formula & space group & system & method & D(E) averaged from about 0.2 eV below to about 0.2 eV above E$_{F}$ [states/eV per atom] \\
\hline
CaBi & P4/mmm & (110) surface plane, slab thickness = 13.1 Å & HSE & 0.378 \\